Compound; Space group; System; Functional; Result
Li2TaNbO6 (0 1 0) surface; Amm2, no. 38; 6.6 Å film; GGA-PBE; "average nearest-neighbour interatomic distance 1.878 Å; separation of the film's two opposite outermost atomic planes 6.130 Å; shortest nearest-neighbor distance 1.826 Å"
bismoclite (BiOCl); -; two-dimensional (2D) nanosheet, 2 layers; r2SCAN+D4; valence band maximum below the vacuum level 7.81 eV
HfZrTi2Si8; C2; Al substituting for Si (site 4 of 6), 1 in 24; r²SCAN; "a 3.612 Å; lattice parameter b 14.16 Å; lattice parameter c 7.225 Å; mean dopant-site bond length (CN = 8) 2.677 Å; lattice volume change on a per-atom basis 0.354 %"
ordered PbSe0.75Te0.25; C2/m, no. 12; -; PET-OMat-S (machine-learned potential); volume 31.3 Å^3/atom